DFT results

rhombohedral ordered In0.4Ga0.6As0.4Sb0.6 in R3m, rhombohedral
functional: r²SCAN
remark: without LO-TO splitting
highest phonon wavenumber at q = 0 (without LO–TO splitting): 250 cm⁻¹

RaBaSe2 in R-3m
functional: PET-MAD-S 1.6 (machine-learned potential)
remark: without LO-TO splitting
highest phonon wavenumber at q = 0 (without LO–TO splitting): 139 cm⁻¹